r2SCAN+rVV10 run on bare TiN(100), reaction MoCl5 → MoCl4* + Cl* at a full inhibitor layer of phenylphosphonic acid (bound by PhPO3H2 → PC6H6O3* + ½ H2; 4.5 per nm²), 1.78 nm² cell finished: Bader charge of the reacting Ti atom at the transition state = 1.97 e, Bader charge of the reacting Mo atom at the transition state = 1.66 e, Bader charge of the reacting Cl atom at the transition state = -0.67 e
transition-state theory on r2SCAN+rVV10 run on hydroxyl-covered (-111) face of monoclinic-phase HfO2 with 2.3 singly coordinated and 2.3 bridging OH species per nm², reaction Hf(NEtMe)4 → Hf(NEtMe)3* + NEtMe* (with further changes of bonds; Hf(NEtMe)4 = tetrakis(ethylmethylamido)hafnium), 10 Pa gas pressure, 1.31 nm² cell (remark: this method missed its lab check on sticking probabilities; crowded by its periodic images; with estimated vibrations) finished: base-10 logarithm of the Arrhenius A factor for reaction from the adsorbed precursor state in s⁻¹ at 250 °C = 12.2, log k (base 10, k in s⁻¹) for the surface reaction from the adsorbed state at 250 °C = 5.3
rev-vdW-DF2//r2SCAN+rVV10 run on SiO2(101) (α-cristobalite, 4.9 single SiOH/nm²), reaction O-H* + Ru(tmm)(CO)3 → O-Ru(CO)3(tmm·H)* (Ru(tmm)(CO)3 = tricarbonyl(trimethylenemethane)ruthenium), in-plane cell area 1.63 nm² (remark: not checked against measurements) finished: ΔE_rxn (separated reactants → adsorbed products) = -0.52 eV
transition-state theory on r2SCAN+rVV10 run on bare tungsten(110), reaction Al(iBu)3 → Al(iBu)2* + iBu* (Al(iBu)3 = triisobutylaluminium) at a full inhibitor layer of butanethiol (bound by BuSH → C4H9S* + ½ H2; 6.1 per nm²), less one molecule per cell,, 10 Pa gas pressure, 1.48 nm² cell (remark: not checked against measurements; from a constrained structure, not a true saddle; the inhibitors move aside, over an unknown barrier; the reference layer relaxed to a lower form; with estimated vibrations) finished: base-10 logarithm of the Arrhenius A factor for reaction from the adsorbed precursor state in s⁻¹ at 250 °C = 11.8, log k (base 10, k in s⁻¹) for the surface reaction from the adsorbed state at 250 °C = -46.6
transition-state theory on rev-vdW-DF2//r2SCAN+rVV10 run on bare Ru(0001), reaction Ru(tmm)(CO)3 → Ru(tmm)(CO)2* + CO* (Ru(tmm)(CO)3 = tricarbonyl(trimethylenemethane)ruthenium) at a full inhibitor layer of butylsilane (bound by SiH3(nBu) → SiC4H10* + H2; 6.3 per nm²), less one molecule per cell,, 1.57 nm² cell, gas at 10 Pa (remark: not checked against measurements; a higher saddle may lie on the way; a spectator ligand has slipped on or left its metal; from a constrained structure, not a true saddle; other bonds change too; the inhibitors move aside, over an unknown barrier; the reference layer relaxed to a lower form; with estimated vibrations) finished: activation energy of the reaction from the adsorbed state, from the local Arrhenius slope at 250 °C = 2.92 eV, log k (base 10, k in s⁻¹) for the surface reaction from the adsorbed state at 250 °C = -15.7, log10(k_rev/s⁻¹) at 250 °C = 10.0, log10(forward TOF / s⁻¹) at 250 °C, without the back reaction = -26.6